Simulation summary

formula  space group  functional  density of states within about 0.2 eV of the Fermi level [states/eV per atom]
trigonal Ti2NbCN2  #156  LDA (VWN)  0.380